First-principles data

We ran MACE-MPA-0+D3(BJ) (machine-learned potential) on Cd2 Mg1 Se1 Te2 (space group Cm) (under uniaxial strain of -1.5% in the [010] direction) and found that its E_strained − E_unstrained is 0.802 meV per atom and its uniaxial stress σ (positive in tension) is -0.539 GPa.

We ran rigid-ion Morse (force field) on A-type scandium oxide (under uniaxial strain of +3.6% in the [11-20] direction, other dimensions fixed) and found that its E_strained − E_unstrained is 12.14 meV per atom and its uniaxial stress σ (positive in tension) is 8.842 GPa.

When palmierite-type Ba3Nb2O8 (space group R-3m) (+4.5% uniaxial strain along [1-100]) is calculated with PBE, the E_strained − E_unstrained is 5.690 meV per atom and the uniaxial stress σ (positive in tension) is 2.076 GPa.

We ran PBE+U on TiO2 (space group Fd-3m) (-2.4% biaxial strain in the (001) plane) and found that its E_strained − E_unstrained is 5.044 meV per atom and its average in-plane stress (tensile positive) is -1.299 GPa.

We ran PET-OMat-S (machine-learned potential) on Al1 B3 N4 (space group P-4m2) ((110) plane strained biaxially by +1.5%) and found that its E_strained − E_unstrained is 6.001 meV per atom and its average in-plane stress (tensile positive) is 9.026 GPa.

We ran r2SCAN on B4 Fe2 Ni1 Pt1 (space group Pm) ((001) plane strained biaxially by -3%) (remark: doubtful) and found that its E_strained − E_unstrained is 16.51 meV per atom and its average in-plane stress (tensile positive) is -9.097 GPa.

When Cd4 S1 Se1 Te2 (space group Pm) ((001) plane strained biaxially by +2.4%) is calculated with r2SCAN, the E_strained − E_unstrained is 6.848 meV per atom and the average in-plane stress (tensile positive) is 1.589 GPa.

We ran PBE on C1 Pb3 (space group P-4m2) ((001) plane strained biaxially by +2%) (remark: doubtful) and found that its E_strained − E_unstrained is 4.218 meV per atom.

We ran r2SCAN on K2NiF4-type dicalcium silicate (space group I4/mmm) ((110) plane strained biaxially by +1%) and found that its E_strained − E_unstrained is 2.368 meV per atom and its average in-plane stress (tensile positive) is 3.920 GPa.

When RbLaF4 (space group R-3m) (+1.6% biaxial strain in the (0001) plane) is calculated with MACE-MPA-0+D3(BJ) (machine-learned potential), the E_strained − E_unstrained is 3.433 meV per atom and the average in-plane stress (tensile positive) is 1.726 GPa.

We ran SevenNet-l3i5 (machine-learned potential) on Ba2 Hf1 O6 Pb1 (space group P4/mmm) (under uniaxial strain of +1.5% in the [100] direction) and found that its E_strained − E_unstrained is 2.261 meV per atom and its uniaxial stress σ (positive in tension) is 3.034 GPa.

We ran SevenNet-0 (machine-learned potential) on spinel lithium zinc niobate ((100) plane strained biaxially by -0.5%) and found that its E_strained − E_unstrained is 0.311 meV per atom and its average in-plane stress (tensile positive) is -0.870 GPa.

We ran PET-OMat-S (machine-learned potential) on 15R-SiC (space group R3m) (-0.5% biaxial strain in the (0001) plane) and found that its E_strained − E_unstrained is 0.957 meV per atom and its average in-plane stress (tensile positive) is -2.958 GPa.

When CaPb2Zr3O9 (space group Amm2) (+2% uniaxial strain along [010]) is calculated with PBEsol, the E_strained − E_unstrained is 3.152 meV per atom and the uniaxial stress σ (positive in tension) is 3.604 GPa.

When ilmenite-type MgSnO3 (space group R-3) (-1.5% biaxial strain in the (0001) plane) is calculated with rigid-ion Morse (force field), the E_strained − E_unstrained is 5.594 meV per atom and the average in-plane stress (tensile positive) is -5.296 GPa.

We ran MACE-MPA-0 (machine-learned potential) on In2BAs3 (space group P3m1) (+1% uniaxial strain along [0001]) and found that its E_strained − E_unstrained is 0.730 meV per atom and its uniaxial stress σ (positive in tension) is 0.942 GPa.